With r2SCAN+rVV10, we obtain for C8H10N2O4 (P-1, triclinic) an electron density-of-states effective mass of 4.8 m₀, an effective conduction band density of states (300 K) of 2.7e+20 cm⁻³, a gap to the next-higher conduction band of 0.06 eV, an effective mass of holes of 9.8 m₀, a hole DOS effective mass of 8.1 m₀ and a N_v at 300 K of 5.8e+20 cm⁻³. With DFT-r2SCAN, we obtain for RbPdF3 (Pm-3m, cubic) an electron density-of-states effective mass of 4.0 m₀, an effective conduction band density of states (300 K) of 2e+20 cm⁻³, a separation between the lowest conduction band and the next one of the same spin of 0.73 eV, an effective mass of holes of 0.95 m₀, a hole DOS effective mass of 9.5 m₀ and a N_v at 300 K of 7.4e+20 cm⁻³. Calculations on NiGa2SnO6 (R3, rhombohedral) with r2SCAN+U yield an electron density-of-states effective mass of 0.26 m₀, an effective conduction band density of states (300 K) of 3.3e+18 cm⁻³, a separation between the lowest conduction band and the next one of the same spin of 2.03 eV, an effective mass of holes of 7.9 m₀, a hole DOS effective mass of 13 m₀ and a N_v at 300 K of 1.2e+21 cm⁻³. Calculations on CuSe3O9 (Cc, monoclinic) with DFT-r2SCAN yield an electron density-of-states effective mass of 4.1 m₀, an effective conduction band density of states (300 K) of 2.1e+20 cm⁻³, a separation between the lowest conduction band and the next one of the same spin of 0.00 eV, an energy of the opposite-spin conduction band minimum above the CBM of 1.18 eV, an effective mass of holes of 14 m₀ and a hole DOS effective mass of 8.7 m₀. With r2SCAN+rVV10, we obtain for RbPuTe4 (P4/nbm, tetragonal) an electron density-of-states effective mass of 5.8 m₀, an effective conduction band density of states (300 K) of 3.5e+20 cm⁻³, a separation between the lowest conduction band and the next one of the same spin of 0.00 eV, an effective mass of holes of 5.8 m₀, a hole DOS effective mass of 7.7 m₀ and a N_v at 300 K of 5.4e+20 cm⁻³. With r2SCAN+rVV10, we obtain for Tl2PtAs2S6 (P-3) an electron density-of-states effective mass of 3.7 m₀, an effective conduction band density of states (300 K) of 1.8e+20 cm⁻³, a gap to the next-higher conduction band of 0.58 eV, an effective mass of holes of 1.7 m₀, a hole DOS effective mass of 1.9 m₀ and a N_v at 300 K of 6.6e+19 cm⁻³. With r2SCAN+rVV10, we obtain for C12H10BiBr3N2 (P-1, triclinic) an electron density-of-states effective mass of 4.9 m₀, an effective conduction band density of states (300 K) of 2.7e+20 cm⁻³, a gap to the next-higher conduction band of 0.10 eV, an effective mass of holes of 3.9 m₀, a hole DOS effective mass of 3.8 m₀ and a N_v at 300 K of 1.9e+20 cm⁻³. Calculations on RbK2YCl6 (R3, rhombohedral) with r2SCAN+rVV10 yield an electron density-of-states effective mass of 4.8 m₀, an effective conduction band density of states (300 K) of 2.7e+20 cm⁻³, a gap to the next-higher conduction band of 0.01 eV, an effective mass of holes of 30 m₀, a hole DOS effective mass of 31 m₀ and a N_v at 300 K of 4.4e+21 cm⁻³. With DFT-r2SCAN, we obtain for RbLaCdO3 (P21/m, monoclinic) an electron density-of-states effective mass of 0.63 m₀, an effective conduction band density of states (300 K) of 1.2e+19 cm⁻³, a gap to the next-higher conduction band of 1.66 eV, an effective mass of holes of 5.8 m₀, a hole DOS effective mass of 13 m₀ and a N_v at 300 K of 1.2e+21 cm⁻³. With DFT-r2SCAN, we obtain for BiBeF5 (C2/c, monoclinic) an electron density-of-states effective mass of 2.8 m₀, an effective conduction band density of states (300 K) of 1.2e+20 cm⁻³, a gap to the next-higher conduction band of 0.86 eV, an effective mass of holes of 0.93 m₀, a hole DOS effective mass of 2.5 m₀ and a N_v at 300 K of 9.7e+19 cm⁻³. With r2SCAN+U, we obtain for Na3In2CrO6 (C2/m, monoclinic) an electron density-of-states effective mass of 0.38 m₀, an effective conduction band density of states (300 K) of 5.9e+18 cm⁻³, a separation between the lowest conduction band and the next one of the same spin of 1.07 eV, an effective mass of holes of 6.1 m₀, a hole DOS effective mass of 9.6 m₀ and a N_v at 300 K of 7.5e+20 cm⁻³. With DFT-r2SCAN, we obtain for Ca3C3Te (P-6m2, hexagonal) an electron density-of-states effective mass of 2.7 m₀, an effective conduction band density of states (300 K) of 1.1e+20 cm⁻³, a gap to the next-higher conduction band of 0.93 eV, an effective mass of holes of 0.55 m₀, a hole DOS effective mass of 0.84 m₀ and a N_v at 300 K of 1.9e+19 cm⁻³. With r2SCAN+rVV10, we obtain for CsScGeS4 (P21/m) an electron density-of-states effective mass of 1.8 m₀, an effective conduction band density of states (300 K) of 5.9e+19 cm⁻³, a gap to the next-higher conduction band of 0.30 eV, an effective mass of holes of 1.3 m₀, a hole DOS effective mass of 5.9 m₀ and a N_v at 300 K of 3.6e+20 cm⁻³. With DFT-r2SCAN, we obtain for MgAs4 (P21/c, monoclinic) an electron density-of-states effective mass of 0.58 m₀, an effective conduction band density of states (300 K) of 1.1e+19 cm⁻³, a gap to the next-higher conduction band of 0.81 eV, an effective mass of holes of 0.38 m₀, a hole DOS effective mass of 0.38 m₀ and a N_v at 300 K of 5.9e+18 cm⁻³. With DFT-r2SCAN, we obtain for TaSBr (F-43m, cubic) an electron density-of-states effective mass of 2.8 m₀, an effective conduction band density of states (300 K) of 1.2e+20 cm⁻³, a separation between the lowest conduction band and the next one of the same spin of 0.28 eV, an energy of the opposite-spin conduction band minimum above the CBM of 0.25 eV, an effective mass of holes of 7.3 m₀ and a hole DOS effective mass of 6.2 m₀. With DFT-r2SCAN, we obtain for AgPdGaF6 (P42nm, tetragonal) an electron density-of-states effective mass of 24 m₀, an effective conduction band density of states (300 K) of 2.9e+21 cm⁻³, a separation between the lowest conduction band and the next one of the same spin of 0.00 eV, an effective mass of holes of 6.6 m₀, a hole DOS effective mass of 20 m₀ and a N_v at 300 K of 2.2e+21 cm⁻³.